First-principles data

PET-OMAD-S (machine-learned potential) predicts that orthorhombic RuPdCuGa [Pmmm, no. 47] has an E_form of -0.20 eV atom⁻¹.

DFT (r2SCAN) predicts that orthorhombic V₂PdSi₂ [Immm, no. 71] has a ρ of 6.446 g/cc, a mean NN distance of 2.428 Å, a unit-cell edge length a of 3.788 Å, a lattice constant b of 5.096 Å, a lattice constant c of 7.059 Å and an average nearest-neighbor distance at the 15-coordinate V site of 2.862 Å.